DFT results

formula & symmetry & case & method & E$_{form}$ [eV per atom] \\
\hline
Mo$_4$CH$_2$ & Pbam & - & r2SCAN & -0.08 \\
Ge3 N5 Sc1 & P2$_1$/m & - & r2SCAN & -0.55 \\
Bi2PtO6 & P21/c & - & r2SCAN+rVV10 & -0.98 \\
In1 La1 Ni1 O6 Ru1 & P-1 & - & r2SCAN+U & -2.05 \\
In1 Zr1 & P4/mmm & - & r2SCAN & -0.43 \\
As1 Rh1 Sr1 & P2$_1$3 & spin-restricted & r2SCAN+rVV10 & -0.99 \\
Ge4 Ni1 Rh3 Y2 & P-4m2 & - & r2SCAN & -0.88 \\
Be1 N2 W1 & P3m1 & - & r2SCAN & -0.60 \\
Li6 O4 & P2/m & - & r2SCAN & -1.78 \\
Cl5 Ir1 Ni1 & Fddd & - & r2SCAN+U+rVV10 & -0.81 \\
O18 Sr6 Tc2 Ti3 Zr1 & P2$_1$/c & - & r2SCAN+U & -3.17 \\
Br4 K1 Tl1 & P2$_1$2$_1$2$_1$ & - & r2SCAN+rVV10 & -1.08 \\